## 2H-LaBr$_{2}$, sheet, 2 layers
DFT-LDA results
density of states within about 0.2 eV of the Fermi level: 1.457 states/eV per atom

## MnPS3, sheet
HSE03 results
ionization energy: 6.22 eV